{"formula": "MnNiAs", "sg": "P4/nmm, tetragonal", "xc": "PBEsol", "largest phonon-limited transport spin polarisation along any direction [%]": 0.00, "magnitude of the average transport spin polarization (electron–phonon scattering only) [%]": 0.00, "phonon-limited resistivity along the most conductive direction at 300 K [μΩ·cm]": 41.49}